Calculated properties

gas-phase reaction HfCpCl3 → HfCl3 + Cp | ωB97M(2)//PBE0-D3(BJ) (remark: not checked against measurements) | bond dissociation energy at 298 K (as an enthalpy) 450.9 kJ mol⁻¹
gas-phase reaction Cu(hfac)2(C2H4) → Cu(hfac)2 + C2H4, hfac: hexafluoroacetylacetonato | r²SCAN-D4//PBE0-D3(BJ) (remark: this method missed its lab check; a ligand is only loosely held) | bond dissociation energy at 298 K (as an enthalpy) 27.0 kJ mol⁻¹
the gas-phase reaction YBr3 → YBr2 + Br | r²SCAN-D4//PBE0-D3(BJ) (remark: not checked against measurements) | bond dissociation energy at 298 K (as an enthalpy) 453.2 kJ mol⁻¹
gas-phase reaction ReCp(CO)2(NCMe) → ReCp(CO)2 + MeCN, NCMe: acetonitrile | CCSD(T)//PBE0-D3(BJ) (remark: not checked against measurements) | bond dissociation energy at 298 K (as an enthalpy) 170.8 kJ mol⁻¹
gas-phase reaction Mg(dmae)2 → Mg(dmae) + dmae, dmae: 2-dimethylaminoethoxo | PBE0-D3(BJ) (remark: not checked against measurements) | bond dissociation energy at 298 K (as an enthalpy) 454.5 kJ mol⁻¹ | reaction entropy at 298 K and 1 bar 217 J/(mol K)
gas-phase reaction Zn(tfac)2 → Zn(tfac) + tfac, tfac: trifluoroacetylacetonato | r²SCAN-D4//PBE0-D3(BJ) (remark: not checked against measurements) | bond dissociation energy at 298 K (as an enthalpy) 416.3 kJ mol⁻¹
gas-phase reaction Si2H6 → SiH3 + SiH3 | CCSD(T)//PBE0-D3(BJ) | bond dissociation energy at 298 K (as an enthalpy) 317.1 kJ mol⁻¹
gas-phase reaction GeCl2(OH)2 → GeCl(OH)2 + Cl | ωB97M(2)//PBE0-D3(BJ) | bond dissociation energy at 298 K (as an enthalpy) 391.9 kJ mol⁻¹